Calculated properties

| compound | symmetry | system | theory | calculated E_g [eV] |
|---|---|---|---|---|
| monoclinic ordered AlP0.25As0.25Sb0.5 | Cm, #8 | uniaxially strained by +3% along [001], zero transverse strain | RS-DDH | 1.41 |
| rhombohedral La2SiBr2 | R-3m, #166 | - | HSE06+D3 | 0.73 |